Computed values

AlInPSb [Pmm2]
functional: LDA
remark: doubtful: it includes the strain energy of another functional's geometry
energy of mixing from In2PSb and Al2PSb in the P-4m2 structure: 6.796 meV/atom